Formula & Space group & Theory & Shear modulus [GPa] & Young's modulus E [GPa] \\
\hline
CrPdGe & P-62m & DFT (r2SCAN) & 54 & 144 \\
TiTaNb4Mn9Sn5 & I-4 & DFT (r2SCAN) & 49 & 130 \\
YCuS2 & Pnma & DFT (r2SCAN) & 32 & 84 \\
half-Heusler TiIrAs & - & DFT (r2SCAN) & 70 & 186 \\
LiFe2Mo3N6 & Cmcm & DFT-PBEsol & 140 & 353 \\
SmCo4B4 & P4_2/n & DFT (r2SCAN) & 119 & 301 \\
chalcopyrite BeSiAs2 & - & r²SCAN+rVV10 & 64 & 154 \\
ordered Ta0.5Nb0.5Ir3 & P4/mmm & DFT (r2SCAN) & 225 & 556 \\
Fe3Ni & Pm-3n & DFT (r2SCAN) & 103 & 261 \\
Sc2Au4ZnAl & P4/mmm & DFT (r2SCAN) & 20.5 & 58 \\
TaMn7Ni8Sb8 & F-43m & DFT (r2SCAN) & 61 & 155 \\
9R-BaRuO3 & - & DFT (r2SCAN) & 45 & 120 \\
SrAuSb & F-43m & r²SCAN+rVV10 & 14 & 38 \\
Fe4AlGeO8 & P2_13 & DFT (r2SCAN) & 80 & 211 \\
RbLuSb2O7 & Ima2 & DFT (r2SCAN) & 82 & 207 \\
ordered Sn0.5Ge0.5Se0.5S0.5 & P2_1/m & r²SCAN+rVV10 & 20 & 48 \\
VAu4 & I4/m & DFT (r2SCAN) & 39 & 108 \\
Ag2SnTe3 & Immm & r²SCAN+rVV10 & 25 & 66 \\
VCo3Be2 & Cmcm & DFT (r2SCAN) & 141 & 351 \\
Fe2Rh & Pmma & DFT (r2SCAN) & 106 & 271 \\
K2Ba3Fe8Co2As10 & C2/m & DFT (r2SCAN) & 32 & 79 \\
SbBr & P2_1/m & r²SCAN+rVV10 & 6 & 15 \\
TaPt & Pmma & DFT (r2SCAN) & 113 & 297 \\
BaAu2O2 & I41/amd & DFT (r2SCAN) & 17 & 46 \\
MnGeN2 & Pna2_1 & DFT (r2SCAN) & 76 & 198 \\
PaZrOs & I4mm & DFT (r2SCAN) & 32 & 89 \\
MgTi2CN2 & P-3m1 & DFT (r2SCAN) & 177 & 422 \\
Ba2LaNb5O15 & P4/mbm & DFT (r2SCAN) & 93 & 236 \\
Mg11Mn7V6O24 & P-4m2 & r²SCAN+U & 102 & 256 \\
Fe11CuAl22 & P4/mmm & DFT (r2SCAN) & 114 & 264 \\
Ti13Ga3B20 & P-6m2 & DFT (r2SCAN) & 193.1 & 444 \\
Pm3TlN & Pm-3m & r²SCAN+rVV10 & 60.6 & 148 \\